DFT results

Within r2SCAN meta-GGA, Ge(111) contacted by NiSi is found to have an interfacial energy of 0.98 J/m^2.